Simulation summary

Task: estimate the r2SCAN meta-GGA result for SrSnSi (space group C2/m).
Answer: unscreened free-electron (Drude) plasma energy 1.66 eV, lowest bare plasma energy over all polarisations 1.24 eV, energy of the lowest-lying plasmon 12.68 eV, interband absorption onset energy 0.32 eV, solar absorptance of an opaque sample 55 % and daylight transmittance of a 10 nm film 24 %

Task: estimate the r2SCAN meta-GGA result for orthorhombic Zn10Mg2Y (space group Fmmm).
Answer: ρλ product along the least favorable axis 21.8 ×10⁻¹⁶ Ω m²